Calculated properties

Calculations on CCN/Al₃Ti(110) (Al-terminated) with optB88-vdW//rev-vdW-DF2 (remark: the same calculation in rev-vdW-DF2 missed its lab check) yield a formation energy (against CH4(g), NH3(g) and H2(g)) of 2.72 eV.

With LAK on r2SCAN geometries, we obtain for an O atom (bonded to 2 In and 1 Ga; 3.19 Å from the defect) at an O vacancy holding two H (charge +2; as one H on metal and a hydroxyl; the missing O was bonded to 2 In, 1 Ga and 1 Zn; nearest metals In at 1.6 Å, Ga at 2.4 Å, In at 2.5 Å, Zn at 2.8 Å and In at 3.7 Å) in a-InGaZnO (In:Ga:Zn = 4:1:1) (remark: such values missed their lab check; a learned potential made the glass) a quadrupole coupling C_Q of ¹⁷O of 4.56 MHz.

With r2SCAN+rVV10, we obtain for Zn and Zr co-doped wurtzite Al₀.₇₅Sc₀.₂₅N (8.33% and 8.33% of cation sites, respectively) (0 GPa, Al₂₈Sc₁₂Zr₄Zn₄N₄₈ quasirandom supercell, single configuration, one polar domain) (remark: not checked against measurements) an elastic constant C11 of 296 GPa, an elastic constant C12 of 147 GPa, an elastic constant C13 of 133 GPa, an elastic constant C33 of 206 GPa and an elastic constant C44 of 93 GPa.

With HSE06 on r2SCAN geometries, we obtain for an In atom (neighbours O at 2.08, 2.10, 2.13, 2.23 and 2.25 Å; nearest metal Ga at 3.21 Å; 2.32 Å from the defect) at an O vacancy (charge +1; the missing O was bonded to 3 In; nearest metals In at 1.8 Å, In at 2.3 Å, In at 2.4 Å, Ga at 2.9 Å and Ga at 3.5 Å) in melt-quenched amorphous InGaZnO₄ (quench rate 3 K/ps) (remark: a learned potential made the glass; it may ionize in a larger cell; this form is never the stable one in HSE06) a net s spin on the atom (in its PAW sphere) of 0.012 electrons, a net p spin on the atom (in its PAW sphere) of 0.005 electrons and a net d spin on the atom (in its PAW sphere) of 0.004 electrons.

Calculations on He trapped at a vacancy of Ni in NiSi (No. 62) with r2SCAN+rVV10 on rescaled r2SCAN geometries (remark: not checked against measurements) yield a log10 of the vacancies per host atom needed to trap half of the He (100 °C) of -24.5, a log10 of the vacancies per host atom needed to trap half of the He (400 °C) of -13.8 and a log10 of the vacancies per host atom needed to trap half of the He (800 °C) of -8.8.

With r²SCAN, we obtain for Ga₂O₃ (No. 12) (β-Ga2O3 structure type with b < c < a and β = 104°, under (001) biaxial tension, equal in-plane strains, zero out-of-plane normal stress) (remark: past the first instability in r2SCAN) a stiffness of the softest long-wavelength acoustic wave (at 6% biaxial strain) of -23.8 GPa and a stiffness of the softest long-wavelength acoustic wave (at 10% biaxial strain) of -1300.4 GPa.

Calculations on the aqueous reaction H2O2 + GeH4 → H2O + GeH3(OH) (undissociated molecules at 1 mol/L in pure water, no explicit solvent) with LC-ωPBE-D3(BJ)/SMD//B3LYP-D4 (remark: checked against only a few measurements) yield a Gibbs energy of reaction at 25 °C of -356.7 kJ/mol.

Calculations on the gas-phase dissociative electron attachment e⁻ + ZrCpH → ZrH + Cp⁻ with ωB97M-V//ωB97X-D3(BJ) (remark: not checked against measurements; a ground state's spin is unsure) yield a thermochemical threshold energy at 0 K of 2.95 eV.

With rev-vdW-DF2//r2SCAN+rVV10, we obtain for the removal of one surface atom as HfCl4(g) on amorphous HfO2 with 6.7 OH per nm², after adsorbing 5.0 HCl per nm² (1.20 nm² cell) (remark: not checked against measurements; a rebuilt layer, which a real surface needn't reach; an upper bound; one patch of a glass that a learned potential made) a removal energy (at the easiest site found, with any ligands taken from the surface) of 4.39 eV.

With r²SCAN, we obtain for Ca on Al's site at the I2 stacking fault on (0001) in AlN (No. 186) (net charge -1 e) a Bader charge of Ca (on the site nearest the fault plane) of 1.41 e, a distance from Ca to its nearest atom (on the site nearest the fault plane) of 2.193 Å, a Bader charge of Ca (far from the fault) of 1.41 e and a distance from Ca to its nearest atom (far from the fault) of 2.191 Å.

Calculations on SiHF* → SiF* + H* on the Si-terminated TaSi₂(101̄2) surface with harmonic transition-state theory on RPBE//rev-vdW-DF2 yield a log10 of the backward rate constant in s⁻¹ (300 °C, per site at unit coverages) of 11.0.

Calculations on polar o-HfO₂ with 12.5% of the cations replaced by La and 3.12% of the O sites left vacant as compensation (fully relaxed, single Hf₂₈La₄O₆₂ SQS) with LDA (remark: not checked against measurements; the polar phase is strongly distorted) yield a mean optical permittivity of 5.09.